DFT results

Measurements on PtYSb (F-43m) find a = 6.538 Å (MgAgAs type). Within PBE0, cubic PtYSb (space group F-43m) is found to have a lattice constant a of 6.563 Å.

In the lab, Y2S3 (P21/m) shows a band gap of 2.58 eV (monoclinic). delta-Y2S3 (at the r²SCAN equilibrium geometry) was studied in PBE0, where its computed least direct gap equals 3.08 eV.